Calculated properties

GeSi7 (space group P-4m2), -1.5% uniaxial strain along [001] / PBEsol on HSE06 bands + SOC / electron mobility averaged over all directions at room temperature: 1620 cm² V⁻¹ s⁻¹ / μe along the stress axis at room temperature: 244.1 cm² V⁻¹ s⁻¹ / average electron mobility perpendicular to the stress at room temperature: 2309 cm² V⁻¹ s⁻¹ / isotropically averaged hole mobility (T = 300 K): 2983 cm² V⁻¹ s⁻¹ / hole mobility parallel to the applied stress at room temperature: 3238 cm² V⁻¹ s⁻¹ / mean transverse hole mobility μh (⊥ loading axis, T = 300 K): 2856 cm² V⁻¹ s⁻¹
CaZrPd2 (space group P4/mmm) / HSE12 / computed bandgap: 0.00 eV
Na2Li2TiO4 (space group C2/m) / MACE-MPA-0 (machine-learned potential) / average volume per atom: 11.5 Å^3/atom
ordered Cd0.25Hg0.75O (space group Pm), -1% equibiaxial strain in (010) / PET-MAD-S 1.6+D3(BJ) (machine-learned potential) / average volume per atom: 15.0 Å^3/atom
Cd3Mg3Se5Te (space group P3m1) / PBEsol / computed minimum direct band gap: 0.816 eV
In2GaP2Sb (space group P3m1) / PET-OMat-S (machine-learned potential) / lowest q = 0 optical phonon frequency ν_opt (minus sign if imaginary): 39.46 1/cm
BeCu2Br4 (space group I-42m) / PET-OMat-S+D3(BJ) (machine-learned potential) / Voigt–Reuss–Hill shear modulus: 12.31 GPa / E_VRH: 32.73 GPa / C11: 42.05 GPa / C12: 20.93 GPa / C13: 29.89 GPa / C33: 46.40 GPa
RbKAgP (space group P21/m) / HSE06 / mean nearest-neighbour (NN) distance of phosphorus for a coordination number of 2: 2.453 Å
BiSb3P4S4 (space group P1) / rVV10 / average volume per atom: 27.2 Å^3/atom
BaFe2C2 (space group I4/mmm), +1.5% biaxial strain in the (001) plane / revTPSS / D(E) averaged from about 0.2 eV below to about 0.2 eV above EF: 0.576 states/eV per atom
GeTe2 (space group P-3m1) / WC (remark: without LO-TO splitting) / highest-frequency Γ mode without LO–TO splitting: 149 1/cm
BaLa2Cu (space group P4mm) / PET-MAD-S 1.6 (machine-learned potential) / formation energy per atom: 0.02 eV/atom
RuPt3 (space group Pmmm) / PBEsol / average volume per atom: 14.6 Å^3/atom
KYS2 (space group R3m) / HSE06 / computed minimum direct band gap: 4.181 eV
Zn2AlPN4 (space group I-4) / optB86b-vdW+U / average volume per atom: 10.3 Å^3/atom
Ba2ZnSn (space group Fm-3m) / HSE06 / lowest q = 0 optical phonon frequency ν_opt (minus sign if imaginary): 58.50 1/cm
ZrRu2In (space group Fm-3m) / HSE06 (remark: doubtful: it includes the strain energy of another functional's geometry) / formation energy per atom: -0.57 eV/atom
Ti2ZrNi4Sb4 (space group I-42m), shear strain of +1.5% between the [100] and [001] directions / PET-OMat-S (machine-learned potential) / lowest q = 0 optical phonon frequency ν_opt (minus sign if imaginary): 94.52 1/cm
PdSnTe2 (space group R-3m) / SG4 / D(E) averaged from about 0.2 eV below to about 0.2 eV above EF: 0.528 states/eV per atom / mean carrier speed at the Fermi energy: 8.593 10⁵ m/s
Zr3SiSe (space group Cmcm) / r2SCAN / maximum first-shell Zr–neighbour separation r_max: 2.807 Å
Ga4AlP2As3 (space group R3m), -1.5% biaxial strain in the (0001) plane / HSE06 (remark: without LO-TO splitting) / highest-frequency Γ mode without LO–TO splitting: 436 1/cm
C15 NbCr2 (space group Fd-3m), +1.6% uniaxial deformation along [001], cell otherwise fixed / HSE06 / computed bandgap: 0.00 eV
Ti2PtPdGa2 (space group P-6m2), at p = 4 GPa / r2SCAN-L / D(E) averaged from about 0.2 eV below to about 0.2 eV above EF: 0.617 states/eV per atom
CsNaCdS2 (space group I-4m2) / LDA / lowest q = 0 optical phonon frequency ν_opt (minus sign if imaginary): 52.88 1/cm
Au2In (space group Cmcm) / LDA / average volume per atom: 18.6 Å^3/atom
NbPd (space group P4/mmm) / r2SCAN+D3(BJ)-ATM+SOC / average volume per atom: 16.0 Å^3/atom
LaNbO4 (space group P2/c) / PET-OMAD-S (machine-learned potential) / Voigt–Reuss–Hill shear modulus: 50.93 GPa / E_VRH: 132.4 GPa / Poisson's ratio (Hill): 0.299 / longitudinal wave velocity of the polycrystalline aggregate: 5.521 km/s / polycrystalline transverse sound velocity: 2.954 km/s / θD from elastic constants: 407.3 K
ordered PtTe0.25S0.75 (space group Pm) / r2SCAN+rVV10 / mean radius of the first coordination shell around the platinum site: 2.590 Å
Pb5Se4Te (space group R-3m) / r2SCAN / average volume per atom: 30.5 Å^3/atom
ordered CdS0.25Te0.75 (space group Pmn2_1) / Stillinger-Weber (force field) / Voigt–Reuss–Hill shear modulus: 23.47 GPa / E_VRH: 60.24 GPa / highest Γ-point phonon frequency of the simulation cell: 337.8 1/cm / Poisson's ratio (Hill): 0.283 / longitudinal wave velocity of the polycrystalline aggregate: 3.689 km/s / polycrystalline transverse sound velocity: 2.029 km/s
Zn2ZrO4 (space group Fd-3m) / PBEsol / average volume per atom: 11.7 Å^3/atom
NbNi2In (space group P4/mmm) / r2SCAN / in-plane ρ0 × λ (⊥ c): 14.26 10⁻¹⁶ Ω m² / ρλ product along [001]: 10.36 10⁻¹⁶ Ω m²